Calculated properties

At the LAK on r2SCAN geometries level, an In atom (bonded to 5 O at 2.09 to 2.12 Å) in low-density amorphous structure of InGaZnO4 at 4.75 grams per cubic centimetre (pristine structure from quench run 8) (remark: such values missed their lab check, which had only other elements; a learned potential made the glass) shows a nuclear quadrupole interaction constant C_Q(¹¹⁵In) of 235 MHz.
At the optB88-vdW//rev-vdW-DF2 level, the reaction Sc(CH3C(CH2)CH3)Cp2* → ScCp2* + CH3C(CH2)CH3* on Al/Sc-terminated Al3Sc(111) (remark: this method puts whole depositions too far uphill) shows a reaction energy E_rxn, non-interacting separate adsorbates of -0.54 eV.
At the ωB97X-D3(BJ) level, the gas-phase reaction Al(CH3CH(CH3)O)(CH3)2 + SiH(NH2)3 → AlH(CH3)2 + Si(NH2)3(OCH(CH3)2) (second reactant: a molecular model of a hydride on nitride; surface modeled: silicon nitride) shows an entropy of activation at 298 K and 1 bar (singlet pathway, from separated reactants) of -225.0 J/(mol K) and a ΔZPE‡ (singlet, relative to separated reactants) of 8.0 kJ/mol.
At the PBE0-D3(BJ)/SMD//B3LYP-D4 level, the aqueous cleavage of the Si-N bond of Si(NHSiH3)3-NH2 (a cluster model of silicon nitride) by OH⁻ (3 further explicit waters, etchant at 1 mol/L, associative path) (remark: this method missed its lab check) shows a complexation free energy at 25 °C (reactant complex minus separated reactants) of 26.1 kJ/mol, an activation free energy from the separated reactants to the first transition state (Si–O bond formation) at 25 °C of 57.7 kJ/mol, a ΔG(INT1, adduct) at 25 °C relative to separated reactants of 33.9 kJ/mol, a TS2 free energy referenced to the free reactants (H-transfer step, T = 25 °C) of 34.7 kJ/mol, a second-intermediate free energy referenced to the free reactants (adduct, 25 °C) of 19.5 kJ/mol and a ΔG of the product complex vs. separated reactants (25 °C) of -48.5 kJ/mol.
At the a collision-limit estimate on ωB97M(2)//PBE0-D3(BJ) level, the gas-phase reaction Si(OH)3 → Si(OH)2 + OH (remark: not checked against measurements) shows an upper bound on log10(k∞/s⁻¹) at 200 °C of -18.5, an upper bound on log10(k∞/s⁻¹) at 300 °C of -12.3 and an upper bound on log10(k∞/s⁻¹) at 400 °C of -8.0.
At the PBE0-D3(BJ) level, the gas-phase reaction BEt3 + H2S → BEt2(SH) + C2H6 (remark: not checked against measurements) shows a molar enthalpy of reaction, Δ_rH_m, at 298 K of -86.8 kJ/mol and a reaction entropy at 298 K and 1 bar of 1 J/(mol K).
According to r²SCAN, V_O defect in the interface region of a-SiO2 on a-InGaZnO4, interface model 2 (1.8 Å into the amorphous SiO2 from interface 1, total charge 0, reaction: among the atoms of Si-Si + H2S, a step that breaks In-O, In-O, In-O, Zn-O, O-H, Si-S and S-H and forms Ga-O, In-O, In-O, In-O, In-O, In-S, Zn-S, Zn-O, O-H, Si-S and Si-H) (remark: one path at one site in one model; a more direct path may be much lower; may include a change elsewhere in the stack; the start is hardly a minimum; only H's modes are counted, with one too many at the saddle; not checked against measurements) has a zero-point energy contribution to the forward reaction barrier for hydrogen (¹H) of -0.003 eV, a zero-point correction to the forward migration or reaction barrier for ²H of -0.002 eV, a zero-point energy correction to the reverse barrier for hydrogen of -0.067 eV, a ZPVE correction to the reverse reaction barrier with D of -0.047 eV, a reaction-energy shift from zero-point motion for ¹H of 0.064 eV and a ΔZPE of reaction for D of 0.045 eV.
At the HSE level, a complex of an Al vacancy and interstitial H in wurtzite aluminum nitride (charge -1, spin 1/2, about Cs symmetry, nucleus: N with 3 Al at 1.87 Å, with the most spin) shows an isotropic part of the nitrogen-14 hyperfine tensor of 26.7 MHz, a dipolar hyperfine coupling T of ¹⁴N (A∥ = A_iso + 2T) of 35.6 MHz, a ¹⁴N quadrupole coupling constant e²qQ/h of 5.21 MHz, an asymmetry parameter η of 0.03, a net unpaired spin inside the atomic Voronoi polyhedron of 0.767 electrons and a s contribution to the site's PAW-sphere spin magnetisation of 0.019 electrons.
According to r2SCAN + one-dimensional multiphonon theory with HSE06 coupling, interstitial C in monoclinic HfO2 (P21/c) (net spin 1 μB at charge -1 and 0 μB at charge -2, in a metastable form at charge -1) (remark: one charge is never the lowest (negative U); the host also self-traps holes; from an extrapolated curve; other routes probably dominate; such values missed their lab check badly, and real capture can be far faster) has a hole capture cross section by direct multiphonon emission at 300 K for the defect in charge state -2 of 4.9e-20 cm².
According to r2SCAN+rVV10//rev-vdW-DF2, the reaction 3/2 NiSi2(s) + NiCl2(g) → 5/2 NiSi(s) + 1/2 SiCl4(g) (remark: this method missed its lab check, putting depositions too far uphill) has an electronic energy of reaction of -3.46 eV, a Gibbs free energy of reaction at 200 °C and 1 bar partial pressure of each gas of -2.91 eV, a Gibbs free energy of reaction at 300 °C and 1 bar partial pressure of each gas of -2.80 eV and a Gibbs free energy of reaction at 400 °C and 1 bar partial pressure of each gas of -2.69 eV.
According to ωB97M(2) with measured sublimation enthalpies and rev-vdW-DF2's formation energy of the solid, Ti(C6H6)2(g) + 2 SiH2Cl2(g) → TiSi2(s) + 2 C6H6(g) + 4 HCl(g) (remark: the same calculation in ωB97M-V missed its lab check) has a change in enthalpy on reaction, ΔH, at 298 K of 1.05 eV.
According to RPBE//r2SCAN+rVV10, the reaction iPrOH → OiPr* + H* (by O-H scission; iPrOH = isopropanol) on clean ruthenium (0001) surface (cell footprint 1.01 nm²) (remark: r2SCAN+rVV10 missed its lab check on barriers) has a barrier height measured from the adsorbed state of 0.88 eV and a ΔE‡ relative to the separated reactants of 0.91 eV.
According to ωB97M-V/SMD//B3LYP-D4, neutral aqueous hydrolysis of SiF3–OSiF3 (a cluster mimicking SiO2) at the Si–O bond (associative pathway in pure water, 3 extra explicit H2O) (remark: this method missed its lab check; the change with temperature is unreliable) has an effective activation Gibbs energy at 80 °C (maximum rise above the lowest preceding minimum, reactants and off-path minima included) of 32.1 kJ/mol, a lg(k/s⁻¹) per bond from Eyring theory in pure H2O at 80 °C of 8.1, an effective activation Gibbs energy at 160 °C (maximum rise above the lowest preceding minimum, reactants and off-path minima included) of 40.6 kJ/mol and a lg(k/s⁻¹) per bond from Eyring theory in pure H2O at 160 °C of 8.1.
At the rev-vdW-DF2 level, bis(1-dimethylamino-2-propoxo)copper adsorbed on bare Cu(111) (adsorbed as the whole molecule, 0.67 per square nanometre) (remark: the same calculation in r2SCAN+rVV10 missed its lab check; partly dissociated, with a bond stretched by over 18%) shows an adsorption energy (negative if bound) of -2.38 eV.
At the PBE0-D3(BJ)//ωB97X-D3(BJ) level, gaseous VCl (name: vanadium monochloride) (remark: not checked against measurements) shows an adiabatic ionization energy of 7.49 eV, a vertical electron affinity (VEA) of 0.92 eV, an EA_ad of 0.95 eV and a negative-ion vertical detachment energy of 1.02 eV.
At the r2SCAN+rVV10 level, HfO2:Pb (Pca2₁, 3.12% cation-site substitution, 1.56% of O sites vacant for charge balance) (fully relaxed Hf31PbO63 supercell, one special quasi-random structure) (remark: not checked against measurements) shows a one third of the trace of the optical dielectric tensor of 4.80.